{"compound": "trigonal VNbCSn", "space_group": "P3̄m1", "system": "neutral missing C atom (next to 6 Nb), pure-element reservoirs, 32-atom supercell", "method": "PET-OMat-S (machine-learned potential)", "formation enthalpy [eV]": 2.1}
{"compound": "hexagonal BaPtZn", "space_group": "P6₃/mmc", "system": "neutral antisite Zn on the Pt sublattice, pure-element reservoirs, 36-atom supercell", "method": "r²SCAN", "formation enthalpy [eV]": 1.7}
{"compound": "Ga3BAs4", "space_group": "P1", "system": "neutral As-on-Ga antisite (site 2 of 3), 32-atom cell, from the pure elements", "method": "LDA", "remark": "doubtful: it includes the strain energy of another functional's geometry", "formation enthalpy [eV]": 2.1}
{"compound": "ZrRh2Cu", "space_group": "P4/mmm", "system": "neutral Rh vacancy, 32-atom cell, from the pure elements", "method": "r2SCAN+SOC", "remark": "doubtful: it includes the strain energy of another functional's geometry", "formation enthalpy [eV]": 1.8}
{"compound": "cubic LaYZnAl", "space_group": "F4̄3m", "system": "neutral missing La atom, pure-element reservoirs, 32-atom supercell", "method": "r²SCAN", "formation enthalpy [eV]": 2.1}
{"compound": "orthorhombic InAlAs₂", "space_group": "Amm2", "system": "neutral missing As atom (next to 3 Al, 1 As and 1 In), pure-element reservoirs, 48-atom supercell", "method": "GGA-PBEsol", "formation enthalpy [eV]": 1.2}
{"compound": "orthorhombic TaCuGe", "space_group": "Pnma", "system": "neutral antisite Ta on the Cu sublattice, pure-element reservoirs, 24-atom supercell", "method": "PET-MAD-S 1.6 (machine-learned potential)", "formation enthalpy [eV]": 0.3}
{"compound": "tetragonal Fe₈Ga", "space_group": "I4/mmm", "system": "neutral antisite Ga on the Fe sublattice (14-fold site), supercell of 27 atoms, under gallium-rich conditions", "method": "r2SCAN+rVV10", "remark": "doubtful: it includes the strain energy of another functional's geometry", "formation enthalpy [eV]": -0.3}
{"compound": "CdZn7S6Se2", "space_group": "P3m1", "system": "neutral Cd-on-Zn antisite (site 6 of 7), 48-atom cell, from the pure elements", "method": "GGA-PBEsol", "formation enthalpy [eV]": 0.5}
{"compound": "orthorhombic Fe₂Co₂PtNi₃", "space_group": "Pmm2", "system": "neutral antisite Ni on the Co sublattice (next to 2 Co, 4 Fe, 4 Ni and 2 Pt), pure-element reservoirs, 32-atom supercell", "method": "r2SCAN+rVV10", "remark": "doubtful: it includes the strain energy of another functional's geometry", "formation enthalpy [eV]": 0.0}
{"compound": "Zr2Ti5NiSi8", "space_group": "Pm", "system": "neutral Ti-on-Si antisite (site 8 of 8), 32-atom cell, from the pure elements", "method": "LDA", "remark": "doubtful: it includes the strain energy of another functional's geometry", "formation enthalpy [eV]": 2.4}
{"compound": "tetragonal Cu₁₄ZnIn", "space_group": "P4/mmm", "system": "neutral missing Cu atom (site 1 of 5), pure-element reservoirs, 32-atom supercell", "method": "LDA", "remark": "doubtful: it includes the strain energy of another functional's geometry", "formation enthalpy [eV]": 1.7}